Simulation summary

At the vdW-DF-cx level, Ni₄Mg₂In₅Sn (space group P4̄2m) shows a formation energy per atom of -0.14 eV atom⁻¹.
According to rev-vdW-DF2, gamma-InSe has a mean atomic volume of 29.9 Å3/atom.
According to PBEsol, Cd₃HgS₂Te₂ (space group P3m1) has a bulk modulus K of 48 GPa.
At the r²SCAN+D3(BJ)-ATM level, Mg₂SO (space group Cmmm) (+3.6% shear strain between [010] and [100]) shows a lowest q = 0 optical phonon frequency ν_opt (minus sign if imaginary) of 60.40 1/cm, a mean high-frequency relative permittivity of 3.428 and a directionally averaged long-wavelength refractive index of 1.851.